First-principles data

Calculations on GeSiON$_{2}$ (P2$_{1}$, monoclinic) (evaluated at temperature T = 600 K) with DFT (r2SCAN) yield a lattice thermal conductivity (a) of 18 W/(m K), a lattice thermal conductivity (b) of 23 W/(m K) and a lattice thermal conductivity (c) of 17 W/(m K). With HSE06+SOC, we obtain for holes in SiSeS (C2/m) a Seebeck coefficient at 900 K (doping 1e+18 per cm³) of 737 μV/K, a Seebeck coefficient at 900 K (doping 1e+19 per cm³) of 538 μV/K, a Seebeck coefficient at 900 K (doping 1e+20 per cm³) of 341 μV/K and a Seebeck coefficient at 900 K (doping 1e+21 per cm³) of 148 μV/K. With DFT (r2SCAN), we obtain for Ag3SbS4 (Pmn21) (remark: signs depend on the cell's orientation) a piezoelectric stress coefficient (e15) of 0.19 C/m², a piezoelectric stress coefficient (e24) of 0.20 C/m², a piezoelectric stress coefficient (e31) of 0.20 C/m², a piezoelectric stress coefficient (e32) of 0.29 C/m² and a piezoelectric stress coefficient (e33) of -0.49 C/m². With r2SCAN+rVV10 and r2SCAN, we obtain for BaCaCdSb2 (Cmc21) (remark: signs depend on the cell's orientation) a piezoelectric strain coefficient (d15) of 3.1 pC/N, a piezoelectric strain coefficient (d24) of 13.1 pC/N, a piezoelectric strain coefficient (d31) of -1.2 pC/N, a piezoelectric strain coefficient (d32) of 9.0 pC/N and a piezoelectric strain coefficient (d33) of -8.0 pC/N. With r2SCAN+SOC, we obtain for holes in CaZrTeO6 (P-31c) (remark: The holes are so heavy that they may hop rather than move in bands, which the calculation assumes) a Seebeck coefficient at 600 K (doping 1e+18 per cm³) of 863 μV/K, a Seebeck coefficient at 600 K (doping 1e+19 per cm³) of 664 μV/K, a Seebeck coefficient at 600 K (doping 1e+20 per cm³) of 466 μV/K and a Seebeck coefficient at 600 K (doping 1e+21 per cm³) of 266 μV/K. With DFT (r2SCAN), we obtain for IrSiS (P2$_{1}$/c, monoclinic) a nearest neighbours (Si–S) of 2.27 Å and a nearest neighbours (Ir–Si) of 2.32 Å. With DFT (r2SCAN), we obtain for CrN$_{2}$ (chromium dinitride) (P$\bar{6}$m2, hexagonal) (evaluated at temperature T = 300 K) a lattice thermal conductivity of 200 W/(m K), an isotopically pure lattice thermal conductivity of 220 W/(m K), a lattice thermal conductivity in 100 nm grains of 75 W/(m K), a lattice thermal diffusivity of 71 mm²/s, an isochoric heat capacity of 2.87 MJ/(m³ K) and a heat capacity weighted anharmonic linewidth percent of frequency of 0.19. With r2SCAN+rVV10, we obtain for Sb$_{2}$S$_{3}$ (antimony sulfide) (C2/m, monoclinic) a mean on site force constant (Sb) of 126 N/m and a mean on site force constant (S) of 99 N/m.